First-principles data

- BaSrPCl (R3m): optB88-vdW shear modulus (VRH average) 20.03 GPa, E_Hill 50.38 GPa, elastic stiffness coefficient c11 66.19 GPa, elastic stiffness coefficient c12 20.67 GPa, elastic stiffness coefficient c13 24.23 GPa
- TiVGe (P-62m): PET-OMat-S (machine-learned potential) shear modulus (VRH average) 65.98 GPa, E_Hill 172.7 GPa, elastic stiffness coefficient c11 239.5 GPa, elastic stiffness coefficient c12 113.0 GPa, elastic stiffness coefficient c13 117.3 GPa, elastic stiffness coefficient c33 189.5 GPa